According to DFT-HSE06, orthorhombic PbFe$_2$O$_4$ [Ama2, No. 40] has a magnetic moment of 0.00 μ_B/atom. According to r2SCAN+U, monoclinic Gd$_2$VO$_5$ [Cm, No. 8] has a magnetic moment of 0.12 μ_B/atom. At the r2SCAN+rVV10 level, monoclinic CoPt$_2$IrTe$_6$ [P2/m, No. 10] shows a magnetic moment of 0.14 μ_B/atom. According to DFT-r2SCAN, Zr2AgSi [Cmcm] has a magnetic moment of 0.00 μ_B/atom. According to DFT-r2SCAN, orthorhombic Y$_{11}$Ni$_4$In$_9$ [Cmmm, No. 65] has a magnetic moment of 0.00 μ_B/atom. According to DFT-r2SCAN, orthorhombic TaSi [Cmcm, No. 63] has a magnetic moment of 0.00 μ_B/atom. According to r2SCAN+U, triclinic NiW$_2$O$_6$ [P1, No. 1] has a magnetic moment of 0.00 μ_B/atom. At the r2SCAN+rVV10 level, Mn2Au3Sb3 [P4/mmm] shows a magnetic moment of 0.00 μ_B/atom. According to r2SCAN+rVV10, orthorhombic La$_4$NiSb$_5$ [Pmm2, No. 25] has a magnetic moment of 0.00 μ_B/atom. At the HSE06+D3 level, Sc4Sn7Sb4S24 [C2/m] shows a magnetic moment of 0.00 μ_B/atom. At the r2SCAN+rVV10 level, NaSbTe2 [R-3m] shows a magnetic moment of 0.00 μ_B/atom. According to DFT-r2SCAN, Mg3N2 [P-3m1] has a magnetic moment of 0.00 μ_B/atom. At the r2SCAN+rVV10 level, cubic Li$_7$Ag$_3$Ga$_2$Sn$_4$ [P$\bar{4}$3m, No. 215] shows a magnetic moment of 0.00 μ_B/atom. According to DFT-r2SCAN, rhombohedral Sc$_5$Nb$_3$Fe$_6$Be$_9$Al [R3m, No. 160] has a magnetic moment of 0.32 μ_B/atom. At the DFT-r2SCAN level, L12 Ni3Sn [Pm-3m] shows a magnetic moment of 0.00 μ_B/atom. At the r2SCAN+rVV10 level, monoclinic Au$_4$MoTe$_4$ [P2$_1$/m, No. 11] shows a magnetic moment of 0.00 μ_B/atom.